Q: What does r2SCAN meta-GGA give for the Mg4 Sr1 (110) surface in No. 87 (d_slab = 5.1 Å)?
A: The mean distance to the nearest neighbour is 3.158 Å, the distance between the film's outermost nuclei is 3.063 Å and the shortest distance between two atoms is 3.063 Å.

Task: estimate the r2SCAN meta-GGA result for the Ir2 Rh1 (0001) surface in No. 164 (d_slab = 6.6 Å).
Answer: mean distance to the nearest neighbour 2.650 Å, distance between the film's outermost nuclei 4.279 Å and shortest distance between two atoms 2.650 Å

Task: estimate the r2SCAN meta-GGA result for the Au1 Ir2 Mg3 Y3 (101̄0) surface in No. 189 (d_slab = 6.4 Å).
Answer: mean distance to the nearest neighbour 2.712 Å, distance between the film's outermost nuclei 5.129 Å and shortest distance between two atoms 2.641 Å

Q: What does r2SCAN meta-GGA give for the Al1 Mg4 Pd1 (100) surface in No. 97 (d_slab = 13.4 Å)?
A: The mean distance to the nearest neighbour is 2.706 Å, the distance between the film's outermost nuclei is 11.84 Å and the shortest distance between two atoms is 2.593 Å.

Task: estimate the HSE06 hybrid DFT result for the Cd1 Ge1 K2 Se4 (001) surface in No. 121 (d_slab = 10.2 Å).
Answer: mean distance to the nearest neighbour 2.630 Å, distance between the film's outermost nuclei 9.588 Å and shortest distance between two atoms 2.331 Å

Task: estimate the r2SCAN meta-GGA result for the Pd1 Sc2 Si2 (100) surface in No. 127 (d_slab = 9.5 Å).
Answer: mean distance to the nearest neighbour 2.569 Å, distance between the film's outermost nuclei 8.408 Å and shortest distance between two atoms 2.400 Å

Task: estimate the HSE06+D3 result for an isolated sheet of Al1 In1 S3 in No. 36 (2 monolayers).
Answer: mean distance to the nearest neighbour 2.307 Å, height between the outermost atoms 16.94 Å and mean spacing of the layers 9.812 Å

Q: What does r2SCAN meta-GGA give for the Ag3 Mn1 Se4 (100) surface in No. 121 (d_slab = 14.6 Å)?
A: The mean distance to the nearest neighbour is 2.436 Å, the distance between the film's outermost nuclei is 14.65 Å and the shortest distance between two atoms is 2.276 Å.